monoclinic HfO2 in P21/c, Si on Hf's site next to Si on Hf's site, charge -2 | r2SCAN (remark: such values missed their lab check) | O 1s XPS binding energy shift from the pristine host (initial-state approximation, one atom 4.4 Å away from the defect center) -0.92 eV